{"formula": "LaDyNi4", "sg": "F-43m", "case": "(100) surface", "xc": "RPBE", "RPBE molecular adsorption energy of N₂ [eV]": -0.56}
{"formula": "orthorhombic TbNiSi₂", "sg": "No. 63", "case": "(110) surface plane", "xc": "RPBE", "RPBE molecular adsorption energy of N₂ [eV]": -0.36}
{"formula": "HoOsSi", "sg": "Pnma", "case": "(101) surface", "xc": "RPBE", "RPBE molecular adsorption energy of N₂ [eV]": -0.91}
{"formula": "ThRu3B2", "sg": "P6/mmm", "case": "(11-21) surface", "xc": "RPBE", "RPBE molecular adsorption energy of N₂ [eV]": -0.81, "RPBE energy of N₂ fragments coadsorbed on neighboring sites [eV]": -1.44}